First-principles data

Task: estimate the r²SCAN+rVV10 result for TlBaTeBr (space group R-3m).
Answer: effective mass of electrons in the (001) plane 0.73 mₑ and electron effective mass along c 6.4 mₑ

Task: estimate the r²SCAN result for K5TcO6 (space group C2/m).
Answer: electron effective mass along an axis tilted 7 degrees from [101] 2.0 mₑ, electron effective mass along the b axis 2.8 mₑ and electron effective mass along an axis tilted 8 degrees from [10−1] 3.4 mₑ

Q: What does r²SCAN give for Rb2PaTaO6 (space group P4mm)?
A: The effective mass of electrons in the (001) plane is 25 mₑ and the electron effective mass along c is 24 mₑ.

Task: estimate the r²SCAN+U result for ZnNiF6 (space group R-3).
Answer: effective mass of electrons in the (001) plane 5.5 mₑ and electron effective mass along c 2.7 mₑ